Computed values

| Formula | System | Functional | Remark | Ru-C bond length in the transition state (breaking bond) [Å] | Rigid-slab imaginary frequency at the first-order saddle point, given as a positive number [cm-1] | q_ads(TS), net Bader charge [e] | ΔZPE‡ (forward) [eV] |
|---|---|---|---|---|---|---|---|
| reaction Ru(CH3)Cp(CO)2* → RuCp(CO)2* + CH3* on Ru(0001) precovered with 6.3 CH3 per nm² | in-plane cell area 1.59 nm² | rev-vdW-DF2 | the layer rearranges into a higher form than its reference, and a lower one may exist; the search may have missed a lower arrangement of the layer | 2.52 | 434 | -1.15 | -0.06 |